## Ga4 Na1 (I4/mmm), neutral missing sodium atom, supercell of 25 atoms, under gallium-rich conditions
PBEsol results
formation energy: 0.58 eV

## Al1 Ga1 P2 (R3m), neutral missing gallium atom, 28-atom supercell, elemental reference states
PBE results
formation energy: 4.58 eV